DFT results

With r2SCAN, we obtain for LaAuZn₂In(100) surface in #119 (4.4 Å thin film) (remark: doubtful) an average DOS within approximately ±0.2 eV of the Fermi level of 0.636 states/eV per atom.
With HSE06, we obtain for Ru(0001) surface in #166 (4.3 Å thin film) an average DOS within approximately ±0.2 eV of the Fermi level of 0.820 states/eV per atom.
With HSE06, we obtain for SrPtAuSn₂(100) surface in #129 (4.7 Å thin film) an average DOS within approximately ±0.2 eV of the Fermi level of 0.415 states/eV per atom.
Calculations on HfAu₂Al(101̄0) surface in #194 (7.6 Å thin film) with PBEsol (remark: doubtful) yield an average DOS within approximately ±0.2 eV of the Fermi level of 0.545 states/eV per atom.